First-principles data

LDA run on TiV in No. 129 (remark: doubtful: it includes the strain energy of another functional's geometry) finished: formation energy per atom = 0.1 eV atom⁻¹
HSE06 run on Sr2CoTcO6 in No. 87 (remark: not the ground state; doubtful: it includes the strain energy of another functional's geometry) finished: formation energy per atom = -2.1 eV atom⁻¹